DFT results

formula	case	functional	remark	result
the reaction IrO(chd)* → Ir(chd)* + O* on Ir(211)	chd: 1,3-cyclohexadiene	harmonic transition-state theory on rev-vdW-DF2	this method missed its lab check on barriers; the saddle has no imaginary mode on a rigid slab	log10 of the rate constant of the forward reaction in s⁻¹ at 200 °C 9.4; log10 of the rate constant of the forward reaction in s⁻¹ at 300 °C 10.0; log10 of the rate constant of the forward reaction in s⁻¹ at 400 °C 10.4; log10 of the reverse rate coefficient in s⁻¹ per surface site at 300 °C, for unit coverages of the reacting species 1.4
dissociation of adsorbed SiH$_3$ into adsorbed SiH$_2$ and H on the Co/Si-terminated CoSi$_2$(110) surface	-	harmonic transition-state theory on RPBE//rev-vdW-DF2	-	log10 of the rate constant of the forward reaction in s⁻¹ at 200 °C 11.7; log10 of the rate constant of the forward reaction in s⁻¹ at 300 °C 12.0; log10 of the rate constant of the forward reaction in s⁻¹ at 400 °C 12.3; log10 of the reverse rate coefficient in s⁻¹ per surface site at 300 °C, for unit coverages of the reacting species 12.3
decomposition of adsorbed TiCl$_4$ to adsorbed TiCl$_3$ and adsorbed Cl on silicon-terminated TiSi(210) (indexed with b < c < a)	-	harmonic transition-state theory on rev-vdW-DF2	this method missed its lab check on barriers	log10 of the rate constant of the forward reaction in s⁻¹ at 200 °C 9.7; log10 of the rate constant of the forward reaction in s⁻¹ at 300 °C 10.2; log10 of the rate constant of the forward reaction in s⁻¹ at 400 °C 10.6; log10 of the reverse rate coefficient in s⁻¹ per surface site at 300 °C, for unit coverages of the reacting species 8.3; log10 of the reaction probability per gas-surface collision at 300 °C 0.0
step in which adsorbed ScI$_3$ and adsorbed AlH$_2$ react to give adsorbed AlH$_2$I and adsorbed ScI$_2$ on Al/Sc-terminated Al$_3$Sc(111)	-	harmonic transition-state theory on r2SCAN+rVV10//rev-vdW-DF2	the same calculation in rev-vdW-DF2 missed its lab check on barriers	log10 of the site-normalized forward rate constant in s⁻¹ at unit coverages, 200 °C -2.3; log10 of the site-normalized forward rate constant in s⁻¹ at unit coverages, 300 °C 0.3; log10 of the site-normalized forward rate constant in s⁻¹ at unit coverages, 400 °C 2.1; log10 of the reverse rate coefficient in s⁻¹ per surface site at 300 °C, for unit coverages of the reacting species 9.4
H-H bond scission in adsorbed H$_2$ to give 2 H* on Ru(0001) precovered by 7.9 O nm⁻²	1.02 nm² surface supercell	harmonic transition-state theory on rev-vdW-DF2	this method missed its lab check on clean surfaces' barriers	log10 of the rate constant of the forward reaction in s⁻¹ at 200 °C 11.9; log10 of the rate constant of the forward reaction in s⁻¹ at 300 °C 12.1; log10 of the rate constant of the forward reaction in s⁻¹ at 400 °C 12.2; log10 of the reverse rate coefficient in s⁻¹ per surface site at 300 °C, for unit coverages of the reacting species 11.3; log10 of the reactive uptake coefficient at 300 °C, excluding site blocking by the layer -0.3
reaction Mo(N(CH3)2)3(NH)* → Mo(N(CH3)2)3N* + H* on Mo/N-terminated β-Mo2N(001)	-	harmonic transition-state theory on optB88-vdW//rev-vdW-DF2	the same calculation in rev-vdW-DF2 missed its lab check on barriers	log10 of the rate constant of the forward reaction in s⁻¹ at 200 °C 4.5; log10 of the rate constant of the forward reaction in s⁻¹ at 300 °C 6.1; log10 of the rate constant of the forward reaction in s⁻¹ at 400 °C 7.2; log10 of the reverse rate coefficient in s⁻¹ per surface site at 300 °C, for unit coverages of the reacting species 3.1
the reaction Al(hfac)(CH3)* → Al(hfac)* + CH3* on Cu(111)	hfac: hexafluoroacetylacetonate	harmonic transition-state theory on RPBE//rev-vdW-DF2	-	log10 of the rate constant of the forward reaction in s⁻¹ at 200 °C 4.8; log10 of the rate constant of the forward reaction in s⁻¹ at 300 °C 6.1; log10 of the rate constant of the forward reaction in s⁻¹ at 400 °C 7.0; log10 of the reverse rate coefficient in s⁻¹ per surface site at 300 °C, for unit coverages of the reacting species 10.0
reaction cyclo[CH(SiH)CHCHCHCH]* → (Cp)* + SiH* on Sc/Si-terminated ScSi(010) (axes c < a < b)	-	harmonic transition-state theory on optB88-vdW//rev-vdW-DF2	the same calculation in rev-vdW-DF2 missed its lab check on barriers; the program warned about an electronic state; the saddle has no imaginary mode on a rigid slab	log10 of the rate constant of the forward reaction in s⁻¹ at 200 °C 9.7; log10 of the rate constant of the forward reaction in s⁻¹ at 300 °C 10.2; log10 of the rate constant of the forward reaction in s⁻¹ at 400 °C 10.5; log10 of the reverse rate coefficient in s⁻¹ per surface site at 300 °C, for unit coverages of the reacting species -2.1